DFT results

HSE06//r2SCAN+rVV10 predicts that rearranged fluorinated m-ZrO$_2$($\bar{1}$11) with surface F, after 3.0 O/nm² are each replaced by 2 F (1.33 nm² supercell) (remark: a rebuilt layer, which a real surface needn't reach) has a modification-induced vacuum level shift, measured against the potential deep inside the slab of -0.25 eV.
scalar-relativistic Hartree-Fock predicts that a single gas-phase pair of neutral N and Na atoms (lowest electronic state found, unrestricted calculation) (remark: unlike r2SCAN's) has a number of excess majority-spin electrons at a distance of 0.7 Å of 2.
HSE06 + Boltzmann transport with a constant mean free path predicts that LaPtSi$_2$ in Cmcm (relaxed using the r2SCAN functional, c the shortest axis and b the longest) (remark: the same calculation in r2SCAN missed its lab check; so anisotropic that a polycrystal's value can lie far from the mean) has an apparent carrier conc. n$_{Hall}$ at 295 K (from magnitude of avg. R$_H$) of 1.90 ×10²² cm⁻³ and a ratio of Hall mobility to mean free path (in nm) at 295 K of 1.90 cm2/V·s.
DD-PBE0 on HSE06 geometries predicts that a fluorine-on-carbon substitution next to a missing silicon atom ($\mathrm{F_{C}}$–$\mathrm{V_{Si}}$) in 4H-SiC (4H polytype, charge 0, spin 1/2, on the hexagonal site of C and the quasi-cubic site of Si, about C1 symmetry, nucleus: Si with 4 C at 1.83 to 1.90 Å, 1.83 Å from the atom with the most spin, the 3rd highest in isotropic coupling's size of 3 such) (remark: the isotropic part lacks core polarization) has an A$_{iso}$(²⁹Si) of 24.7 MHz and an anisotropic HF interaction constant b for ²⁹Si (defined by A∥ = a + 2b) of -1.19 MHz.
r2SCAN+rVV10 predicts that the reaction SiH3* + H* → SiH2* + H2(g) (elimination from an adsorbed fragment; the group's H leaves with the other site's H) at neighbouring atoms of two dimers in one row (Ge-SiH3 and Ge-H) on otherwise H-saturated Ge(001)(2×1) (2.56 nm² supercell) has a d(H–H) at the TS (bond formed) of 0.77 Å, a transition-state interatomic distance of the Si–H bond broken in the reaction of 2.08 Å, a transition-state interatomic distance of the Ge–H bond broken in the reaction of 3.18 Å and a lower bound on the TS imaginary frequency of 75 cm⁻¹.
r2SCAN+rVV10 predicts that a Se atom (bonded to 3 Rh of the surface) of reacted H2Se (split into Se (on Rh) and 2 × H (on Rh)) on adsorbate-free Rh (111) facet (adsorbate coverage of 1.01 per nm²) (remark: other products may be lower) has a smallest r(Se–Rh) to a substrate atom of 2.36 Å, a longest Se–Rh(surf) bond length of 2.39 Å and a height relative to the topmost heavy atom of the surface before adsorption of 1.9 Å.
r²SCAN predicts that interstitial carbon next to interstitial hydrogen ($\mathrm{C_{i}}$–$\mathrm{H_{i}}$) in diamond (C) (charge +1, Cs symmetry, local vibrational mode: the 3rd highest of 6 found about its light atoms, a bend or wag of H across its bond to C) has a mode frequency (harmonic) of 1832 cm⁻¹, a harmonic wavenumber ν̃ with the defect's carbon-12 atom replaced by carbon-13 of 1807 cm⁻¹ and a harmonic LVM frequency ω with ¹³C instead of ¹²C at one neighbour 1.30 Å from the defect C atom of 1813 cm⁻¹.
r2SCAN+rVV10 with HSE06 band edges gives C on Te's site in rhombohedral Bi2Te3 in R-3m (on the 6c site with 3 Bi + 2 Te neighbours at a mean 3.36 Å, with the pure elements as reservoirs) (remark: not checked against measurements) a formation energy (E$_F$ = E$_g$/2) of 5.08 eV and a lowest-formation-energy charge state at midgap of -1 e.
r2SCAN on r2SCAN+rVV10 geometries predicts that a surface Ru atom (bonded to O and 9 Ru, and to Cl of the adsorbate; 1.1 Å below the adsorbate-free surface's top heavy atom; one of 2 alike) beside intact adsorbed HfCl4 on Ru(0001) with a quarter monolayer of atomic oxygen adsorbed at hcp hollows in a (2×2) arrangement (adsorbate coverage of 0.99 per nm²) has a ground-state QTAIM charge of Ru of 0.31 e and a Q$_{Bader}$ of Ru (final state, incl. core-hole charge) of -0.01 e.
B2GP-PLYP-D3(BJ)//ωB97X-D3(BJ) predicts that the gas-phase dissociative electron attachment e⁻ + Ti(MeCp)Cl3 → TiCl3 + MeCp⁻ (remark: not checked against measurements) has a 0 K thermochemical threshold energy of 1.92 eV.
r2SCAN+rVV10 predicts that the reaction Hf-N + NH3 → Hf-NH2 + H-N of one molecule with one Hf-N bond in Hf$_2$Si$_2$O$_5$N$_2$ (amorphous) (at one 2.01 Å bond picked for a low transition state and for a low product, with the attacked Hf bonded to 4 O and 2 N, and the leaving N to 2 Si and 1 Hf at angles of 121° and 138° to the bond) (remark: this method missed its lab check on reaction energies; a learned potential made the glass; other bonds change too; the search is unsure in glasses with a metal; the attacked bond doesn't fully break) has a net reaction energy E$_{rxn}$ (reference: molecule in vacuum and empty glass matrix, negative values favorable) of -1.53 eV.
HSE06 on r2SCAN geometries gives an In atom (with a share of the trapped electrons; neighbours O at 2.16, 2.26 and 2.43 Å; nearest metal Zn at 2.92 Å; 3.52 Å from the defect) at interstitial H (charge -1; as a hydroxyl; nearest metals Ga at 2.4 Å, In at 2.7 Å, Ga at 2.7 Å, In at 2.9 Å and Ga at 3.2 Å) in amorphous InGaZnO$_4$ quenched at 3 K/ps (remark: such values missed their lab check, which had only other elements; a learned potential made the glass; it may ionize in a larger cell; metals trap two of the electrons, and in HSE06 such forms are almost never as stable as charge +1) a ¹¹⁵In NMR quadrupolar coupling parameter C_Q of -303 MHz and a η$_Q$ of 0.53.
rev-vdW-DF2 gives SiCl$_2$N(CH$_3$)$_2$ on the Si-terminated (111) surface of C54-phase TiSi$_2$ a nearest surface Si distance from adsorbate N of 1.98 Å, a nearest surface Ti distance from adsorbate Si of 2.55 Å, a d$_{min}$(Si_ads-Si_surf) of 2.77 Å, a maximum C-N bond length within the adsorbate of 1.49 Å, a length of the N–Si bond in the adsorbed state of 1.92 Å and a maximum Si-Cl bond length within the adsorbate of 2.12 Å.
LAK ΔSCF on r2SCAN geometries predicts that a Zn atom (neighbours O at 1.98, 2.00 and 2.01 Å; H at 1.64 Å; nearest metal Zn at 2.96 Å; 1.64 Å from the defect) at interstitial H (charge -1; as H on metal; nearest metals Zn at 1.6 Å, In at 2.0 Å, In at 2.4 Å, Zn at 2.8 Å and Ga at 3.7 Å) in a-In–Ga–Zn–O with cation ratio In:Ga:Zn = 2:1:1 (remark: not checked against measurements; a learned potential made the glass; usually not the lowest form at this charge; includes a lasting rearrangement of the glass; without the cell's charged background, about 0.2 eV higher per unit of positive charge) has a Zn 2p BE shift vs. mean Zn BE of the defect-free film of 0.04 eV.
optB88-vdW//rev-vdW-DF2 predicts that the reaction Al(Me-amd)(C2H5)* → Al(C2H5)* + Me-amd* on Al/Ni-terminated NiAl(110) (Me-amd: N,N'-dimethylacetamidinate) (remark: the same calculation in rev-vdW-DF2 missed its lab check; DFT didn't follow the whole path) has an energy barrier for the surface reaction from the adsorbed initial state of 0.65 eV.
DD-r2SCAN predicts that interstitial hydrogen ($\mathrm{H_{i}}$) in zircon-type HfSiO$_4$ (total magnetic moment 0 μB for q = +1 and 1 μB for q = 0) (remark: one charge is never the lowest (negative U)) has a (+/0) donor level above the valence band of 6.84 eV and a (+/0) donor level below the conduction band of 1.74 eV.
r2SCAN on r2SCAN+rVV10 geometries gives a surface Mo atom (bonded to 10 Mo, and to 2 C of the adsorbate; 0.2 Å above the adsorbate-free surface's top heavy atom; one of 2 alike) beside intact adsorbed tricarbonyl(2,3-dimethylbutadiene)ruthenium on adsorbate-free Mo (110) facet (adsorbate coverage of 0.89 per nm²) (remark: at best metastable, as a reacted form is lower) a ground-state QTAIM charge of Mo of 0.49 e and a Q$_{Bader}$ of Mo (final state, incl. core-hole charge) of 0.03 e.
transition-state theory with Eckart tunneling on ωB97M-V//ωB97X-D3(BJ) predicts that the gas-phase oxidative addition Mo(CH2CHCH2)Cp(CO) + NH3 → MoH(CH2CHCH2)(NH2)Cp(CO) (remark: this method missed its lab check on rates; may be far slower at low pressure) has a log10(k$_∞$/cm³ molecule⁻¹ s⁻¹) at 100 °C of -19.9, a log10(k$_∞$/cm³ molecule⁻¹ s⁻¹) at 200 °C of -18.7, a log10(k$_∞$/cm³ molecule⁻¹ s⁻¹) at 300 °C of -17.8 and a log10(k$_∞$/cm³ molecule⁻¹ s⁻¹) at 400 °C of -17.2.
HSE06 ΔSCF on r2SCAN+rVV10 geometries predicts that an O atom (in C2H7HfO2; bonded to C and Hf; accepting an H bond from O; one of 2 alike) of the adsorbed product of the step O-Hf(OMe)3* → O-HfH(OMe)2* + H2C=O (earlier: Hf(OMe)4 monomer binds at O-H and loses OMe as MeOH) on (101) face of alpha-cristobalite SiO$_2$ carrying 4.9 hydroxyls per square nanometre as single silanols (adsorbate coverage of 0.61 per nm²) (remark: not checked against measurements; the product may have lower forms) has an O 1s CLS vs. the central O of C–O–Hf in gaseous Hf(OMe)4 of 0.24 eV.
G0W0@r2SCAN + r2SCAN relaxation energies predicts that interstitial ruthenium ($\mathrm{Ru_{i}}$) in Y$_3$Al$_5$O$_{12}$ garnet (remark: a lower state may be missing; less sure for a partly filled d or f shell; an unsure finite-size correction; the host's gap may be too narrow; not converged with the cell's size; not checked against measurements) has a (3+/2+) triple donor level above the valence band of 3.04 eV.
transition-state theory on r2SCAN+rVV10 predicts that the etch step *NbBr2 + *Br → NbBr3(g) (the Nb is an adatom, and takes Br from the terrace) on Nb(110) with 3.3 Br per nm² on its terrace (1.23 nm² cell) (remark: not checked against measurements; the products lie above the transition state) has a log10 of the rate constant of the barrier-crossing step at 25 °C, with k in s⁻¹ of 4.2, a log10 of the rate constant of the barrier-crossing step at 250 °C, with k in s⁻¹ of 8.0 and a log10 of the rate constant of the barrier-crossing step at 600 °C, with k in s⁻¹ of 10.0.
HSE06-D3(BJ)//r2SCAN+rVV10 gives the reaction NiCl* + F* → Ni vacancy + NiFCl(g) at a top Ni atom (originally bonded to 5 F) on NiF$_2$ (110) (1.20 nm² supercell) (remark: not checked against measurements; a state may be metastable) a desorption energy of the etching product of 4.56 eV.
RPBE//rev-vdW-DF2 predicts that the reaction cyclo[CCCH2CCHCHCHCH]* → cyclo[CCCH2CCCHCHCH]* + H* on Al/Ir-terminated IrAl(110) (remark: not checked against measurements) has a ΔE$_{rxn}$ (species adsorbed separately) of -0.32 eV.
HSE06 on r2SCAN geometries gives an O atom (bonded to 2 In and 1 Ga; 2.83 Å from the defect) at an O vacancy (charge +2; the missing O was bonded to 3 In and 1 Ga; nearest metals Ga at 2.1 Å, In at 2.4 Å, In at 2.6 Å, Ga at 3.2 Å and In at 3.3 Å) in amorphous In-Ga oxide (In:Ga = 2:1) (remark: such values missed their lab check; a learned potential made the glass) a C_Q(¹⁷O) of 4.60 MHz.